Calculated properties

Q: What does r²SCAN + SOC give for n-type conduction in CsSb(PO4)2 [P-3, #147]?
A: The maximum S²σ/τ at 300 K is 4.0 ×10¹⁰ W/(m K² s), the maximum S²σ/τ at 600 K is 8.3 ×10¹⁰ W/(m K² s) and the maximum S²σ/τ at 900 K is 10 ×10¹⁰ W/(m K² s).

Q: What does HSE06 + SOC give for free holes in beta-Ca3Al2N4?
A: The thermopower at 300 K for a doping level of 1e+18 cm⁻³ is 558 uV/K, the thermopower at 300 K for a doping level of 1e+19 cm⁻³ is 362 uV/K, the thermopower at 300 K for a doping level of 1e+20 cm⁻³ is 180 uV/K and the thermopower at 300 K for a doping level of 1e+21 cm⁻³ is 56 uV/K.

Task: estimate the PBEsol+U result for Fe2P2O7 [P-1].
Answer: frequency of the highest polar LO mode 1185 cm⁻¹

Q: What does r²SCAN give for ZrSiO4 [I41/amd, #141] (at 300 K)?
A: The lattice thermal conductivity (kL) is 21 W/m·K, the κL (isotopically pure) is 22 W/m·K, the κL at 100 nm grain size is 13 W/m·K, the thermal diffusivity due to phonons is 8.5 mm²/s, the constant-volume heat capacity is 2.52 MJ/(m³ K) and the heat-capacity-weighted relative anharmonic linewidth (% of phonon frequency) is 0.89.
Measurements on it find a thermal conductivity of 0.05 W/(cm K) (zircon, ceramic).

Task: estimate the r²SCAN result for SrCuP2O7 [P21/c, #14].
Answer: cv at 298 K 0.561 kJ/(kg K)

Task: estimate the HSE06 + SOC result for SrZnBi2 [I4/mmm].
Answer: Seebeck coefficient Sa of the undoped material at 300 K -6 uV/K, Seebeck coefficient Sa of the undoped material at 600 K -33 uV/K, Seebeck coefficient Sa of the undoped material at 900 K -45 uV/K, intrinsic Scc(300 K) -13 uV/K, intrinsic Scc(600 K) -8 uV/K and intrinsic Scc(900 K) 4 uV/K

Q: What does HSE06 + SOC give for holes in Sr3P14 [P21/c]?
A: The thermopower at 600 K for a doping level of 1e+18 cm⁻³ is 753 uV/K, the thermopower at 600 K for a doping level of 1e+19 cm⁻³ is 555 uV/K, the thermopower at 600 K for a doping level of 1e+20 cm⁻³ is 357 uV/K and the thermopower at 600 K for a doping level of 1e+21 cm⁻³ is 163 uV/K.

Task: estimate the r²SCAN result for zincblende CdS (remark: signs depend on the cell's orientation).
Answer: r41 Pockels coefficient -3.40 pm/V